Crystal; Space group; Case; Functional; Remark; Result
SrBaO8; P2/m; SL with (m, n) = (2, 2); SCAN+rVV10; doubtful: it includes the strain energy of another functional's geometry; energy of formation -1.12 eV/atom
Cu3KCsRbP2; R3m; SL with (m, n) = (1, 1); DFT-HSE06; -; energy of formation -0.37 eV/atom
PtMoSi; Pnma; -; DFT-r2SCAN; -; density of states within about 0.4 eV of the Fermi level 0.577 states/eV per atom
In3AgSbAsSe2; Pmm2; SL with (m, n) = (1, 1); DFT (LDA); doubtful: it includes the strain energy of another functional's geometry; energy of formation -0.21 eV/atom